Task: estimate the r2SCAN+rVV10 result for Cu2MgSiSeS3 [Cm].
Answer: modulus of elasticity in shear 30 GPa and Young's modulus 80 GPa